DFT results

Formula	Symmetry	Case	Functional	Remark	Surface energy [J/m²]
intermetallic ThIrAl	P6̄2m	(101̄0) slab, film thickness 18.5 Å	r2SCAN+D3(BJ)	-	1.9
tin bismuth selenide (SnBiSe₃)	P2₁/m	(010) slab, film thickness 6.0 Å	MS1	doubtful: it includes the strain energy of another functional's geometry	0.3
TiV2Ir	Ama2	(110) surface, 7.8 Å film	r2SCAN+SOC	doubtful: it includes the strain energy of another functional's geometry	3.1
intermetallic Ta₃Nb₄Rh	P4/mmm	(110) slab, film thickness 6.9 Å	r2SCAN	-	2.5
intermetallic VW₈	I4/mmm	(110) slab, film thickness 13.3 Å	PBEsol	-	3.5
intermetallic TiZnBi	I4/mmm	(100) slab, film thickness 12.5 Å	PBEsol	-	1.2
HgPbO3	R-3	(11-20) surface, 8.7 Å film	PBEsol	-	0.7
intermetallic Zr₄Ru	I4/m	(110) slab, film thickness 11.0 Å	optB88-vdW	doubtful: it includes the strain energy of another functional's geometry	1.7
YPd2Sn	P63/mmc	(10-10) surface, 7.8 Å film	r2SCAN+SOC	-	1.5
intermetallic Ti₅IrGa₂	I4/mmm	(100) slab, film thickness 11.3 Å	r2SCAN+D3(BJ)	-	2.4
Ba3Ga4Si2	C2/m	(110) surface, 4.0 Å film	HSE06	doubtful: it includes the strain energy of another functional's geometry	0.8
intermetallic MgPt₄Pd₄	I4/mmm	(100) slab, film thickness 8.3 Å	PBEsol	-	2.2
intermetallic WIr₃Co₂	C2/m	(110) slab, film thickness 10.1 Å	SevenNet-l3i5 (machine-learned potential)	-	3.1
alpha-MgLiN	F4̄3m	(110) slab, film thickness 3.5 Å	r2SCAN+rVV10	doubtful: it includes the strain energy of another functional's geometry	1.4
titanium rhodium sulfide (Ti₂RhS₄)	C2/m	(001) slab, film thickness 10.4 Å	LDA	doubtful: it includes the strain energy of another functional's geometry	1.8
RhLaGeO	P4/nmm	(100) slab, film thickness 4.1 Å	HSE06	doubtful: it includes the strain energy of another functional's geometry	1.1
Ba₃GeO	Pnma	(100) slab, film thickness 15.1 Å	PBEsol	-	0.5
tetrataenite (NiFe)	-	(110) slab, film thickness 5.2 Å	mBEEF	doubtful: it includes the strain energy of another functional's geometry	2.4
intermetallic TaW₂Mo₂	R3̄m	(0001) slab, film thickness 13.7 Å	r2SCAN+SOC	-	3.3
AuAg3	C2/m	(010) surface, 4.3 Å film	LDA	doubtful: it includes the strain energy of another functional's geometry	1.6
Al₂Ga₃P₃Sb₂	Imm2	(100) slab, film thickness 4.0 Å	PBEsol	-	0.6
intermetallic La₆Co₂Ni	P3̄1m	(101̄0) slab, film thickness 11.9 Å	AM05	doubtful: it includes the strain energy of another functional's geometry	1.1
Zn₄HgS₃Te₂	R3m	(112̄0) slab, film thickness 8.1 Å	PBEsol	-	0.2
cesium thallium antimonide (Cs₂TlSb)	Imm2	(100) slab, film thickness 13.8 Å	PBEsol	-	0.3
AgYSSe	P2₁	(001) slab, film thickness 13.0 Å	PBEsol	-	0.6
intermetallic LaRhNiAl₂	P4/nmm	(100) slab, film thickness 8.5 Å	MACE-MPA-0 (machine-learned potential)	-	1.2
Pd5Ag4	I4/mmm	(100) surface, 8.4 Å film	HSE06	doubtful: it includes the strain energy of another functional's geometry	1.4
intermetallic SrAu₂Cu	R3̄m	(101̄0) slab, film thickness 7.7 Å	r2SCAN+SOC	doubtful: it includes the strain energy of another functional's geometry	1.0
Hg₃STe₂	Imm2	(010) slab, film thickness 13.4 Å	Stillinger-Weber (force field)	-	0.4
intermetallic PtCu₃	Pm3̄m	(111) slab, film thickness 6.4 Å	r2SCAN	-	1.6
intermetallic MoFe₂Pt₃	P4/mmm	(110) slab, film thickness 3.8 Å	PBEsol	-	2.6
intermetallic LaPd₂Sn₂	C2/m	(010) slab, film thickness 3.4 Å	PBEsol	-	1.4